When the (001) surface of Ta₂WGe₆ in C222, orthorhombic (6.7 Å film) is calculated with r2SCAN meta-GGA, the ⟨d_NN⟩ is 2.589 Å, the slab thickness between the outermost nuclei is 4.787 Å and the shortest interatomic distance is 2.559 Å.

When the (001) surface of Ru₄Ir₄Ni in I4/mmm, tetragonal (3.8 Å film) is calculated with r2SCAN meta-GGA, the ⟨d_NN⟩ is 2.505 Å, the slab thickness between the outermost nuclei is 1.796 Å and the shortest interatomic distance is 2.500 Å.

We ran HSE06 hybrid DFT on the (110) surface of SrScAgSeTe₂ in Cmcm, orthorhombic (8.1 Å film) and found that its ⟨d_NN⟩ is 2.760 Å, its slab thickness between the outermost nuclei is 8.158 Å and its shortest interatomic distance is 2.597 Å.

When a (100) surface slab of SrS₃ (about 13 Å thick, with O for the outermost S) is calculated with DFT (PBEsol), the ⟨d_NN⟩ is 2.136 Å and the nearest-neighbour separation between a substitutional atom and the host film is 1.609 Å.

We ran r2SCAN meta-GGA on the (112̄0) surface of CsMoTeO₆ in P312, trigonal (5.4 Å film) and found that its ⟨d_NN⟩ is 1.964 Å, its slab thickness between the outermost nuclei is 4.555 Å and its shortest interatomic distance is 1.697 Å.

We ran r2SCAN meta-GGA on the (101̄0) surface of TiTaAl in P6₃/mmc, hexagonal (3.9 Å film) and found that its ⟨d_NN⟩ is 2.636 Å, its slab thickness between the outermost nuclei is 2.745 Å and its shortest interatomic distance is 2.590 Å.

We ran r2SCAN meta-GGA on the (001) surface of Pd₆AuIn₅ in Immm, orthorhombic (6.8 Å film) and found that its ⟨d_NN⟩ is 2.754 Å, its slab thickness between the outermost nuclei is 5.053 Å and its shortest interatomic distance is 2.694 Å.

When the (110) surface of Mo8Ru in I4/mmm (19.8 Å film) is calculated with r2SCAN meta-GGA, the ⟨d_NN⟩ is 2.666 Å, the slab thickness between the outermost nuclei is 17.73 Å and the shortest interatomic distance is 2.589 Å.

We ran r2SCAN meta-GGA on the (112̄0) surface of InVSe₂ in P6̄m2, hexagonal (8.2 Å film) and found that its ⟨d_NN⟩ is 2.538 Å, its slab thickness between the outermost nuclei is 7.322 Å and its shortest interatomic distance is 2.330 Å.

We ran r2SCAN meta-GGA on the (11-20) surface of LiInSe2 in R-3m (11.7 Å film) and found that its ⟨d_NN⟩ is 2.611 Å, its slab thickness between the outermost nuclei is 10.27 Å and its shortest interatomic distance is 2.513 Å.

When the (100) surface of La₃Ni₂Ge₂ in Immm, orthorhombic (4.3 Å film) is calculated with r2SCAN meta-GGA, the ⟨d_NN⟩ is 2.588 Å, the slab thickness between the outermost nuclei is 2.383 Å and the shortest interatomic distance is 2.285 Å.

When the (010) surface of Ru2CuAl3 in Cmmm (12.5 Å film) is calculated with r2SCAN meta-GGA, the ⟨d_NN⟩ is 2.524 Å, the slab thickness between the outermost nuclei is 10.77 Å and the shortest interatomic distance is 2.451 Å.

We ran DFT (PBEsol) on a (0001) surface slab of Mn₃Co (about 8 Å thick, with Ir for the outermost Co) and found that its ⟨d_NN⟩ is 2.324 Å, its thickness d from the bottommost to the topmost atom is 6.115 Å and its nearest-neighbour separation between a substitutional atom and the host film is 2.461 Å.

When the (110) surface of Cs₂ZrCl₆ in Fm3̄m, cubic (14.6 Å film) is calculated with HSE06 hybrid DFT, the ⟨d_NN⟩ is 2.729 Å, the slab thickness between the outermost nuclei is 14.65 Å and the shortest interatomic distance is 2.432 Å.

We ran DFT (PBEsol) on a (010) surface slab of La₅RuSn₂ (about 12 Å thick (on the ordered crystal's own axes), with Y for the outermost La) and found that its ⟨d_NN⟩ is 2.930 Å, its thickness d from the bottommost to the topmost atom is 10.66 Å and its nearest-neighbour separation between a substitutional atom and the host film is 2.658 Å.

We ran r2SCAN meta-GGA on the (001) surface of TaPt2 in I4/mmm (8.4 Å film) and found that its ⟨d_NN⟩ is 2.719 Å, its slab thickness between the outermost nuclei is 6.821 Å and its shortest interatomic distance is 2.711 Å.

When the (110) surface of MoGeSi in P4/mmm, tetragonal (9.2 Å film) is calculated with r2SCAN meta-GGA, the ⟨d_NN⟩ is 2.562 Å, the slab thickness between the outermost nuclei is 7.120 Å and the shortest interatomic distance is 2.472 Å.

We ran DFT (PBEsol) on the (010) surface of RuIr₂Co in Cm, monoclinic (4.0 Å film) and found that its ⟨d_NN⟩ is 2.435 Å, its slab thickness between the outermost nuclei is 2.525 Å and its shortest interatomic distance is 2.282 Å.

We ran r2SCAN meta-GGA on the (110) surface of WRhPt in I4mm, tetragonal (3.9 Å film) and found that its ⟨d_NN⟩ is 2.545 Å, its slab thickness between the outermost nuclei is 1.908 Å and its shortest interatomic distance is 2.507 Å.

When the (110) surface of TiPdCuIn in F4̄3m, cubic (8.9 Å film) is calculated with r2SCAN meta-GGA, the ⟨d_NN⟩ is 2.641 Å, the slab thickness between the outermost nuclei is 7.050 Å and the shortest interatomic distance is 2.577 Å.

We ran r2SCAN meta-GGA on the (112̄0) surface of GaAl₃N₂P₂ in P3m1, trigonal (8.7 Å film) and found that its ⟨d_NN⟩ is 2.030 Å, its slab thickness between the outermost nuclei is 8.219 Å and its shortest interatomic distance is 1.790 Å.

When the (100) surface of La₆AgIn₅ in Cmmm, orthorhombic (8.2 Å film) is calculated with r2SCAN meta-GGA, the ⟨d_NN⟩ is 3.325 Å, the slab thickness between the outermost nuclei is 5.884 Å and the shortest interatomic distance is 3.115 Å.

We ran r2SCAN meta-GGA on the (11-20) surface of PtB in P-3m1 (4.6 Å film) and found that its ⟨d_NN⟩ is 1.983 Å, its slab thickness between the outermost nuclei is 3.027 Å and its shortest interatomic distance is 1.946 Å.

We ran DFT (PBEsol) on the (100) surface of ScMnSi in P4/nmm, tetragonal (7.5 Å film) and found that its ⟨d_NN⟩ is 2.478 Å, its slab thickness between the outermost nuclei is 5.525 Å and its shortest interatomic distance is 2.364 Å.